Li6SnSi2F18 [#143] / r2SCAN+D3(BJ) / mixing energy relative to Li2SnF6 and Li2SiF6 in the P321 structure: 3.611 meV/atom